Compound; Space group; Case; Theory; Remark; Result
(101)-oriented Ra₂TeH₂ surface; No. 139; 8.5 Å film; PBEsol; -; electron affinity 0.85 eV
Rb₂Cu₂HfTe₄; No. 21; -; r²SCAN; -; average electron effective mass 0.54 m₀
(100)-oriented MnCr₂TaO₈ surface; No. 65; 9.5 Å film; LDA; "not the ground state; doubtful: it includes the strain energy of another functional's geometry"; E_surf 1.32 J m-2
Sr₃RuO₅; No. 71; -; PBEsol+DMFT; -; "largest persistent d-electron local moment in the paramagnet 1.211 μ_B; largest unscreened (instantaneous) d-shell local moment 1.824 μ_B; effective mass enhancement 2.932"